Computed values

crystal & symmetry & functional & result & measured \\
\hline
BiPO₄ & #141 & HSE06 & lowest photon energy hν with α ≥ 10 μm⁻¹ 6.083 eV; reflectance at 589 nm 9.609 %; optical constant n at 589 nm 1.899; imaginary refractive index (589 nm) 0.000; optical constant n at 193 nm 2.664; imaginary refractive index (193 nm) 0.731 & - \\
GeS & P21/m & r²SCAN+rVV10 & mass density 4.209 g/cm3; avg. NN distance rNN 2.435 Å; a-axis length 4.344 Å; b-axis length 3.634 Å; c-axis length 5.615 Å; β angle of the conventional unit cell 111.2 deg & GeS (amorphous): density 3.31 g/cm³ \\